Calculated properties

Ba3Ca4Ag4 (Immm) | r²SCAN | reflectance (450 nm): 41 % | reflectance (550 nm): 66 % | reflectance (633 nm): 70 % | reflectance (650 nm): 71 %
Ba3RhAg (P21/m) | r²SCAN | reflectance (450 nm): 43 % | reflectance (550 nm): 43 % | reflectance (633 nm): 42 % | reflectance (650 nm): 42 %
Rh4Cu3BaO12 (Im-3) | r²SCAN+U | reflectance (450 nm): 36 % | reflectance (550 nm): 36 % | reflectance (633 nm): 33 % | reflectance (650 nm): 33 %
Ga2Pt4MgSc (P4/mmm) | r²SCAN | reflectance (450 nm): 49 % | reflectance (550 nm): 57 % | reflectance (633 nm): 60 % | reflectance (650 nm): 61 %
Ru4Sc5Ge (P4/mmm) | r²SCAN | reflectance (450 nm): 42 % | reflectance (550 nm): 47 % | reflectance (633 nm): 45 % | reflectance (650 nm): 46 %
Ga5IrMg (P4/mmm) | r²SCAN | reflectance (450 nm): 59 % | reflectance (550 nm): 65 % | reflectance (633 nm): 62 % | reflectance (650 nm): 61 %
AlZnRhNi (F-43m) | r²SCAN | reflectance (450 nm): 49 % | reflectance (550 nm): 53 % | reflectance (633 nm): 54 % | reflectance (650 nm): 54 %
Ru3ThSi2 (P6/mmm) | r²SCAN | reflectance (450 nm): 46 % | reflectance (550 nm): 51 % | reflectance (633 nm): 55 % | reflectance (650 nm): 55 %
Sr2RhAs (P21/m) | r²SCAN+rVV10 | reflectance (450 nm): 37 % | reflectance (550 nm): 44 % | reflectance (633 nm): 45 % | reflectance (650 nm): 46 %
NiCu4Ga (C2/m) | r²SCAN | reflectance (450 nm): 59 % | reflectance (550 nm): 65 % | reflectance (633 nm): 67 % | reflectance (650 nm): 68 %
Ag3GeTe4 (I-42m) | r²SCAN+rVV10 | reflectance (450 nm): 25 % | reflectance (550 nm): 20 % | reflectance (633 nm): 25 % | reflectance (650 nm): 26 %
Au4Mg4Sc3 (Immm) | r²SCAN | reflectance (450 nm): 52 % | reflectance (550 nm): 63 % | reflectance (633 nm): 64 % | reflectance (650 nm): 65 %